First-principles data

Q: What does r2SCAN+rVV10 give for rhombohedral KLi2AcI6 [No. 146]?
A: The formation enthalpy is -1.56 eV per atom.

Task: estimate the r2SCAN meta-GGA result for Cu3CoS4 [P-43m].
Answer: formation enthalpy -0.28 eV per atom

Task: estimate the r2SCAN meta-GGA result for Sc2NiPtSb2 [Pm].
Answer: formation enthalpy -1.13 eV per atom

Task: estimate the r2SCAN meta-GGA result for orthorhombic BaAuGa2Sn [No. 44].
Answer: formation enthalpy -0.58 eV per atom

Q: What does r2SCAN meta-GGA give for tetragonal ScZr2Ir3 [No. 123]?
A: The formation enthalpy is -0.95 eV per atom.

Task: estimate the r2SCAN meta-GGA result for orthorhombic Nb14RhGa [No. 65].
Answer: formation enthalpy -0.12 eV per atom

Task: estimate the r2SCAN+rVV10 result for Tl6TeS2 [P31m].
Answer: formation enthalpy -0.39 eV per atom

Task: estimate the r2SCAN+rVV10 result for monoclinic Ba3Zn2As2P2 [No. 12].
Answer: formation enthalpy -1.03 eV per atom

Q: What does r2SCAN meta-GGA give for CaCu2GaSi [Imm2]?
A: The formation enthalpy is -0.34 eV per atom.

Task: estimate the r2SCAN+rVV10 result for cubic Ba12Ga3O4 [No. 204].
Answer: formation enthalpy -1.34 eV per atom

Q: What does r2SCAN+rVV10 give for tetragonal Al2Te5 [No. 87]?
A: The formation enthalpy is -0.39 eV per atom.

Task: estimate the r2SCAN meta-GGA result for IrPtSn4 [P4/mmm].
Answer: formation enthalpy -0.39 eV per atom

Task: estimate the r2SCAN meta-GGA result for cubic Lu2CrH6 [No. 225].
Answer: formation enthalpy -0.54 eV per atom

Q: What does r2SCAN+rVV10 give for monoclinic KAgHfSe2S [No. 11]?
A: The formation enthalpy is -1.27 eV per atom.

Q: What does r2SCAN+rVV10 give for wurtzite InSb [P63mc]?
A: The formation enthalpy is -0.19 eV per atom.
When InSb (cubic, F-43m) is measured, the formation enthalpy is -30.5 kJ/mol (298 K).

Task: estimate the r2SCAN meta-GGA result for cubic Y6MgS8 [No. 225].
Answer: formation enthalpy -2.26 eV per atom

Task: estimate the r2SCAN meta-GGA result for trigonal PbPtTiO6 [No. 163].
Answer: formation enthalpy -1.61 eV per atom

Q: What does r2SCAN+rVV10 give for monoclinic Sr2ScZrAs4 [No. 10]?
A: The formation enthalpy is -1.36 eV per atom.

Q: What does r2SCAN meta-GGA give for GeP4 [P21/c]?
A: The formation enthalpy is 0.14 eV per atom.

Q: What does r2SCAN+rVV10 give for triclinic CsBiCuBr6 [No. 1]?
A: The formation enthalpy is -0.95 eV per atom.

Task: estimate the r2SCAN+rVV10 result for monoclinic Y4GeSb2Se [No. 10].
Answer: formation enthalpy -1.50 eV per atom

Task: estimate the r2SCAN meta-GGA result for orthorhombic YIrH5 [No. 71].
Answer: formation enthalpy -0.55 eV per atom

Task: estimate the r2SCAN meta-GGA result for Na3Ag3CuCl8 [C2/m].
Answer: formation enthalpy -1.23 eV per atom

Task: estimate the r2SCAN+U result for monoclinic Ba3Pu4O12 [No. 12].
Answer: formation enthalpy -3.25 eV per atom